DFT results

Crystal	Symmetry	Theory	Result
Hf4S5	I4/mmm	r²SCAN+rVV10	mass density 8.84 g/cm^3; ΔE vs. competing phases 331 meV per atom; cohesive energy 6.12 eV atom⁻¹; D(EF) 0.47 per eV per atom
Ir3B	R-3c	DFT-r2SCAN	mass density 18.93 g/cm^3; ΔE vs. competing phases 272 meV per atom; cohesive energy 6.77 eV atom⁻¹; D(EF) 0.86 per eV per atom
LiYV2O6	P42/nmc	DFT-r2SCAN	mass density 4.87 g/cm^3; cohesive energy 6.12 eV atom⁻¹; D(EF) 0.417 per eV per atom
ScCoPdSn	P4/nmm	DFT-PBEsol	mass density 8.68 g/cm^3; ΔE vs. competing phases 15 meV per atom; D(EF) 0.39 per eV per atom
ordered Ba0.75Sr0.25LaV2O6	P4/mmm	DFT-r2SCAN	mass density 6.43 g/cm^3; ΔE vs. competing phases -1 meV per atom; cohesive energy 6.40 eV atom⁻¹
Sc2NiPt	Fm-3m	DFT-r2SCAN	mass density 8.54 g/cm^3; ΔE vs. competing phases 1 meV per atom; cohesive energy 5.49 eV atom⁻¹; D(EF) 0.61 per eV per atom
ScIrH3	Cmcm	DFT-r2SCAN	mass density 9.02 g/cm^3; ΔE vs. competing phases -150 meV per atom; cohesive energy 4.28 eV atom⁻¹; D(EF) 0.10 per eV per atom
La3GdRuI5	P1	DFT-r2SCAN	mass density 5.60 g/cm^3; ΔE vs. competing phases 32 meV per atom; cohesive energy 4.18 eV atom⁻¹
W4CrFePtCu	P4/nmm	DFT-r2SCAN	mass density 15.64 g/cm^3; ΔE vs. competing phases 100 meV per atom; cohesive energy 6.22 eV atom⁻¹; D(EF) 0.43 per eV per atom
TiGeNbTe4	P-1	r²SCAN+rVV10	mass density 6.51 g/cm^3; ΔE vs. competing phases 35 meV per atom; cohesive energy 4.28 eV atom⁻¹; D(EF) 0.19 per eV per atom
Ni2PdCu2	I4/mmm	DFT-r2SCAN	mass density 9.84 g/cm^3; ΔE vs. competing phases 80 meV per atom; cohesive energy 4.23 eV atom⁻¹; D(EF) 0.65 per eV per atom
NdPd3H4	Cmm2	r²SCAN+rVV10	mass density 9.00 g/cm^3; ΔE vs. competing phases 10 meV per atom; D(EF) 0.02 per eV per atom